Calculated properties

When wurtzite MgO (P63mc) is calculated with PBE, the bulk modulus is 112 GPa. In experiments on MgO (phase not stated), the bulk modulus is 160 GPa (single crystal, adiabatic, Birch-Murnaghan fit, shock-wave Hugoniot).
When Cu₂InAlO₄ (P-3m1) is calculated with SevenNet-l3i5+D3(BJ) (machine-learned potential), the bulk modulus is 151 GPa.
We ran SevenNet-0 (machine-learned potential) on LaInGa (P-6m2) and found that its bulk modulus is 48 GPa.
We ran PET-OMat-S (machine-learned potential) on PdAg₃Au₂Sn₂ (Pm) and found that its bulk modulus is 89 GPa.